rock-salt magnesium selenide in Fm-3m by MS-B86bl → mh* (harmonic average over directions) 0.392 m₀